| Formula | Space group | Theory | Remark | E_f [eV/atom] |
|---|---|---|---|---|
| Ti₂Rh | I4/mmm, tetragonal | PET-OMat-S (machine-learned potential) | - | -0.61 |
| Be₂HgZnS₄ | Cm, monoclinic | r²SCAN+D4 | doubtful: it includes the strain energy of another functional's geometry | -0.87 |
| NiSbTe | P2₁3, cubic | MS-PBEl | doubtful: it includes the strain energy of another functional's geometry | -0.25 |
| LaCuAuGe2 | I-4m2 | HSE | doubtful: it includes the strain energy of another functional's geometry | -0.65 |
| HfTiNb₄Ga₆ | C2/m, monoclinic | TM | doubtful: it includes the strain energy of another functional's geometry | -0.42 |
| Fe₂GeO₅ | Cmcm, orthorhombic | r²SCAN | - | -1.63 |
| InGa₄PAs₄ | Imm2, orthorhombic | r²SCAN | - | -0.43 |
| In3GaAsSb3 | R3m | vdW-DF3-opt2 | doubtful: it includes the strain energy of another functional's geometry | -0.12 |